{"compound": "KLi2P", "space_group": "Fm-3m", "method": "PET-OMat-S+D3(BJ) (machine-learned potential)", "formation energy [eV/atom]": -0.48}
{"compound": "Na2Cu2ZrSe4", "space_group": "C2/m", "method": "DFT (PBEsol)", "formation energy [eV/atom]": -0.93}